the gas-phase reaction InH2(hmds) → InH + SiMe3(NHSiMe3), hmds: bis(trimethylsilyl)amido
functional: transition-state theory on r2SCAN-D4//PBE0-D3(BJ)
remark: not checked against measurements
log10 of the high-pressure-limit unimolecular rate constant k∞ in s⁻¹ at 200 °C: -5.2
log10 of the high-pressure-limit unimolecular rate constant k∞ in s⁻¹ at 300 °C: -2.0
log10 of the high-pressure-limit unimolecular rate constant k∞ in s⁻¹ at 400 °C: 0.3

the gas-phase reaction Ge(OEt)4 → Ge(OH)(OEt)3 + C2H4
functional: transition-state theory on ωB97M-V//PBE0-D3(BJ)
remark: not checked against measurements
log10 of the high-pressure-limit unimolecular rate constant k∞ in s⁻¹ at 200 °C: -14.5
log10 of the high-pressure-limit unimolecular rate constant k∞ in s⁻¹ at 300 °C: -9.5
log10 of the high-pressure-limit unimolecular rate constant k∞ in s⁻¹ at 400 °C: -6.0